DFT results

Compound & System & Theory & Remark & Result \\
\hline
an O vacancy with added S near the interface of amorphous Al2O3 on amorphous InGaZn4O7 & 0.2 Å into the amorphous Al2O3 from interface 1 & HSE & one site in one model; the passivant doesn't stay bonded at the defect; includes a wider rearrangement of the stack; this method missed its lab check & transition level above valence band of amorphous InGaZn4O7 (+6/0) 1.43 eV \\
substitutional nitrogen (N_O) near the interface in an amorphous HfO$_2$-on-InGaZn$_4$O$_7$ stack, both layers amorphous & a-InGaZn$_4$O$_7$ side, 4.0 Å from interface 2, local coordination 1 Ga + 2 Zn & HISS & one site in one model; a metastable level in HSE06; the glass itself may hold the carrier; includes a wider rearrangement of the stack; not converged with the cell's size; an unsure charge correction; the same calculation in HSE06 missed its lab check & transition level above valence band of amorphous InGaZn4O7 (+5/+4) 2.74 eV \\